Calculated properties

Within DFT-r2SCAN, YMgO (space group Cmce) is found to have an elongation of the Wulff polyhedron of 1.02, an equilibrium morphology flatness of 1.158, an average surface energy γ_avg of the Wulff particle of 0.84 J m-2 and a formation energy of a 5 nm nanoparticle of -1.981 eV/atom. Within r²SCAN+rVV10, Ga2SnTe (space group I-42d) is found to have an elongation of the Wulff polyhedron of 1.03, an equilibrium morphology flatness of 1, a Wulff area fraction of the main facet family of 39 %, an average surface energy γ_avg of the Wulff particle of 0.643 J m-2, a formation energy of a 5 nm nanoparticle of -0.020 eV/atom and a sphericity (Wulff construction) of 0.97.